Calculated properties

Crystal, Symmetry, System, Theory, Remark, Result
LaAg4In8, #12, -, DFT (r2SCAN), -, E_f -0.2 eV per atom
La3Pt4Ge2Si2, #71, "neutral point defect V_Pt (4-fold site), calculated in a cell of 33 atoms", SOGGA11, -, density of electronic states g(E) within roughly 0.4 eV on either side of the Fermi level 0.625 states/eV per atom
Y3Al4Ge2, #157, "point defect As_Ge, substituted fraction x = 1/6", DFT-PBEsol, -, density of electronic states g(E) within roughly 0.4 eV on either side of the Fermi level 0.409 states/eV per atom
Ta3W2C5, #71, -, hybrid DFT (HSE06), doubtful: it includes the strain energy of another functional's geometry, E_f -0.3 eV per atom